[HISS] an O vacancy with added H near the interface of HfO2 on GaN(0001), 0.8 Å into the amorphous HfO2 from interface 1, the Ga face, (0001), of GaN against HfO2 (remark: one site in one model; one charge is only metastable; the glass itself may hold the carrier; includes a wider rearrangement of the stack; the same calculation in HSE06 missed its lab check): thermodynamic charge transition level ε(+1/-1) referenced to the GaN valence band maximum = 4.17 eV